We ran GGA-PBEsol on the (10-10) surface of SrPt2CuSi2 (P-3m1) (14.4 Å film) and found that its vacuum work function is 4.45 eV. When the (11-20) surface of Nb4V2Mo3 (P-3m1) (6.7 Å film) is calculated with r2SCAN+SOC, the vacuum work function is 4.67 eV. When the (010) surface of Ba6IrO2 (C2/m) (4.4 Å film) is calculated with r²SCAN, the vacuum work function is 2.17 eV. When a slab cut parallel to the (100) plane of Ta-W-Mo compound Ta2WMo6 (slab thickness of about 12 Å, surface indexed in the ordered cell) is calculated with GGA-PBEsol, the vacuum work function is 4.04 eV. We ran BEEF-vdW on the (110) surface of Sc-Ir-Al compound Sc2IrAl (#123) (t_film = 11.6 Å) and found that its vacuum work function is 4.19 eV. When the (001) GaAl2PAs2 surface (#71) (t_film = 11.3 Å) is calculated with r²SCAN, the vacuum work function is 4.67 eV. We ran HSE06 on the (001) surface of Nb-Rh-Ni compound NbRhNi2 (#59) (t_film = 4.6 Å) and found that its vacuum work function is 4.46 eV. We ran HSE06 on the (110) surface of Ag-Al compound AgAl3 (#129) (t_film = 10.2 Å) and found that its vacuum work function is 4.43 eV. We ran r²SCAN on the (10-11) surface of Ta-Cr compound Ta7Cr6 (#166) (t_film = 4.2 Å) and found that its vacuum work function is 3.89 eV. When the (110) surface of Sc-Rh-Zn compound Sc2RhZn (#123) (t_film = 6.8 Å) is calculated with r²SCAN, the vacuum work function is 3.73 eV. When the (111) surface of Mg-Ga compound Mg3Ga (#221) (t_film = 12.4 Å) is calculated with GGA-PBEsol, the vacuum work function is 3.79 eV. We ran HSE06 on a slab cut parallel to the (11-20) plane of nickel gold tin antimonide NiAuSnSb (thickness ≈ 10 Å, indices referred to the ordered cell, Ge substituted for the outermost Sn) and found that its vacuum work function is 4.71 eV. We ran r²SCAN on the (110) surface of Pt-Pd-Ni compound Pt4PdNi5 (#123) (t_film = 7.6 Å) and found that its vacuum work function is 5.10 eV. When the (11-20) surface of manganese gold carbide Mn2AuC (#166) (t_film = 4.3 Å) is calculated with WC, the vacuum work function is 4.14 eV. We ran HSE06 on the (100) surface of RhAgTe4 (P2/m) (10.2 Å film) and found that its vacuum work function is 5.40 eV. We ran MS-PBEl on the (11-20) surface of Sr-Au-Cu compound SrAu2Cu (#166) (t_film = 11.1 Å) and found that its vacuum work function is 3.50 eV. When the (110) surface of AgAuSn (F-43m) (6.8 Å film) is calculated with HSE06, the vacuum work function is 4.38 eV. We ran GGA-PBEsol on the (11-20) surface of Co-Ni-Cu compound Co2NiCu (#156) (t_film = 3.7 Å) and found that its vacuum work function is 4.54 eV. When the (100) surface of Ti-Mo compound TiMo8 (#12) (t_film = 12.0 Å) is calculated with r2SCAN+SOC, the vacuum work function is 3.95 eV. When the (100) surface of Sr-Rh-Zn compound SrRhZn (#129) (t_film = 6.7 Å) is calculated with r²SCAN, the vacuum work function is 3.21 eV. When the (001) surface of TaTi2O6 (P42/mnm) (13.4 Å film) is calculated with r2SCAN+D3(BJ)-ATM, the vacuum work function is 3.17 eV. When the (110) surface of ScAuZnIn (F-43m) (4.7 Å film) is calculated with r2SCAN+SOC, the vacuum work function is 4.21 eV. When the (110) surface of Mg-La-Sc compound Mg3La4Sc (#123) (t_film = 8.2 Å) is calculated with r²SCAN (remark: doubtful: the cells may differ in a second way, such as a distortion that only some of them made, so their differences needn't come from the stated change), the vacuum work function is 3.14 eV. When the (100) surface of Gd2CoAl4Ge2 (I4/mmm) (4.1 Å film) is calculated with r2SCAN+SOC, the vacuum work function is 3.63 eV. When the (110) surface of HfZrCoNi (Amm2) (7.6 Å film) is calculated with HSE12s, the vacuum work function is 3.97 eV. When the (10-10) surface of ScPdGa (P-62m) (18.9 Å film) is calculated with r²SCAN, the vacuum work function is 3.81 eV. We ran HSE06 on the (10-10) surface of Ag-Cu compound Ag5Cu4 (#157) (t_film = 16.5 Å) and found that its vacuum work function is 4.09 eV. When the (100) surface of Pd-Ag compound Pd8Ag (#139) (t_film = 8.3 Å) is calculated with GGA-PBEsol, the vacuum work function is 4.81 eV. When the (100) surface of Pt-Pd-Bi compound Pt4Pd4Bi (#139) (t_film = 16.9 Å) is calculated with HSE06, the vacuum work function is 4.86 eV. When a (110) film of Hf3RuZn2 (about 9 Å thick, with Mn for the outermost Ru) is calculated with GGA-PBEsol, the vacuum work function is 4.30 eV. We ran SOGGA on a sheet of MnTa2S6 (C2/m) (2 layers) and found that its vacuum work function is 5.39 eV. When the (110) surface of Mg-Co-Ga compound MgCo5Ga4 (#123) (t_film = 4.1 Å) is calculated with HSE06 (remark: doubtful), the vacuum work function is 4.23 eV.